{"compound": "monoclinic Y4AsP2Se", "space_group": "P2/m, No. 10", "method": "HISS", "DOS near EF (about ±0.4 eV) [states/eV per atom]": 0.195}
{"compound": "tetragonal AlPd2Pt", "space_group": "I4/mcm, No. 140", "method": "PET-OMAD-S (machine-learned potential)", "C44 [GPa]": 79.34, "Poisson's ratio (Voigt–Reuss–Hill average)": 0.378, "polycrystalline longitudinal sound velocity [km s⁻¹]": 4.525, "polycrystalline shear wave velocity [km s⁻¹]": 2.003, "elastic-constant Debye temperature TD [K]": 277.2}
{"compound": "tetragonal Zn3MgBa2Si4", "space_group": "P-4m2, No. 115", "system": "Li-on-Zn substitution (4-fold site), 1 in 12", "method": "GGA-PBEsol", "DOS near EF (about ±0.4 eV) [states/eV per atom]": 0.273}
{"compound": "trigonal Bi2PtSc6", "space_group": "P31m, No. 157", "method": "GGA-PBEsol", "DOS near EF (about ±0.4 eV) [states/eV per atom]": 1.207}
{"compound": "tetragonal Cd2SeTe", "space_group": "P4/nmm, No. 129", "system": "Ga-on-Cd substitution (next to 1 Se and 5 Te), 12.5% Ga", "method": "r2SCAN+rVV10", "cell parameter a [Å]": 4.124, "c-axis length [Å]": 11.81, "average distance from the impurity site to the 6 nearest atoms [Å]": 2.955, "change in average atomic volume [%]": -1.019}
{"compound": "Nb6Mo5Rh", "space_group": "C2/m", "system": "neutral Nb vacancy (next to 6 Mo and 2 Rh), 24-atom cell, from the pure elements", "method": "HSE", "remark": "doubtful: it includes the strain energy of another functional's geometry", "energy of formation [eV]": 5.02}
{"compound": "(10-10) trigonal NiPd2Te6 surface", "space_group": "P-31m, No. 162", "system": "6.0 Å film", "method": "HSE", "vacuum work function [eV]": 4.99}
{"compound": "tetragonal Zn4Ag4Li", "space_group": "I4/mmm, No. 139", "method": "GGA-PBEsol", "V/N [Å3/atom]": 14.9}
{"compound": "(110) tetragonal CrMo3Nb4 surface", "space_group": "P4/mmm, No. 123", "system": "4.5 Å film", "method": "PBEsol+SOC", "net magnetization [Bohr magnetons per atom]": 0.23}
{"compound": "Ca2Ir4ZnP3", "space_group": "P-4m2", "system": "neutral Zn-on-P antisite (5-fold site), 30-atom cell", "method": "r²SCAN", "DOS near EF (about ±0.4 eV) [states/eV per atom]": 0.339}
{"compound": "trigonal Co2YP2", "space_group": "P-3m1, No. 164", "system": "neutral Co vacancy, 30-atom cell", "method": "r²SCAN", "DOS near EF (about ±0.4 eV) [states/eV per atom]": 0.643}
{"compound": "tetragonal Pt3RuSr2Ge4", "space_group": "P-4m2, No. 115", "system": "Ni-on-Pt substitution (4-fold site), 1 in 9", "method": "PET-OMat-S (machine-learned potential)", "ΔE_sub [eV]": 0.94}
{"compound": "In7GaTe2Se6", "space_group": "Pm", "system": "neutral In vacancy (site 2 of 7), 32-atom cell, from the pure elements", "method": "rVV10", "energy of formation [eV]": 2.10}
{"compound": "(100) monoclinic Sr5S4Se surface", "space_group": "C2/m, No. 12", "system": "6.1 Å film", "method": "HSE", "electron affinity (EA) [eV]": 2.71}
{"compound": "(11-20) rhombohedral AlFeMnMoV surface", "space_group": "R3m, No. 160", "system": "4.1 Å film", "method": "SevenNet-0 (machine-learned potential)", "specific surface energy [J m-2]": 2.54}
{"compound": "(11-20) hexagonal AlInSc surface", "space_group": "P-6m2, No. 187", "system": "13.9 Å film", "method": "N12-SX", "remark": "doubtful: it includes the strain energy of another functional's geometry", "specific surface energy [J m-2]": 1.08}
{"compound": "chalcopyrite InAgTe2", "system": "Lu-on-Ag substitution, 1 in 8", "method": "GGA-PBEsol", "ΔE_sub [eV]": -0.33}
{"compound": "orthorhombic In2ZnPdIr2Hf3", "space_group": "Amm2, No. 38", "method": "GGA-PBEsol", "DOS near EF (about ±0.4 eV) [states/eV per atom]": 0.483}
{"compound": "cubic RhIrY2", "space_group": "Fm-3m, No. 225", "system": "Pd-on-Ir substitution, 1 in 8", "method": "HSE", "DOS near EF (about ±0.4 eV) [states/eV per atom]": 0.335}
{"compound": "rhombohedral BiSbSe2Te", "space_group": "R3m, No. 160", "system": "Ti-on-Sb substitution, 25% Ti", "method": "HSEsol", "computed HOMO-LUMO gap [eV]": 0.494, "net spin magnetization integrated over the cell [μ_B]": 0.998, "highest spin magnetic moment among all atomic sites [μ_B]": 0.877}
{"compound": "monoclinic SnAuAs", "space_group": "C2, No. 5", "method": "optB88-vdW", "E_form [eV/atom]": -0.02}
{"compound": "tetragonal Ni14MnMo", "space_group": "P4/mmm, No. 123", "system": "neutral Mn on the Ni site (site 5 of 5), 32-atom cell", "method": "GGA-PBEsol", "DOS near EF (about ±0.4 eV) [states/eV per atom]": 1.403, "spin polarisation near the Fermi level [%]": -13.18, "net spin magnetization integrated over the cell [μ_B]": 16.21, "highest spin magnetic moment among all atomic sites [μ_B]": 2.968}
{"compound": "MoCu3Se4", "space_group": "P-43m", "system": "Cl substituting for Se, 1 in 16", "method": "DFT-LDA", "remark": "doubtful: it includes the strain energy of another functional's geometry", "ΔE_sub [eV]": 0.56}
{"compound": "trigonal ZnSnSSe", "space_group": "P3m1, No. 156", "method": "TASK", "harmonic average of the effective mass of holes over crystal directions [m_0]": 0.523}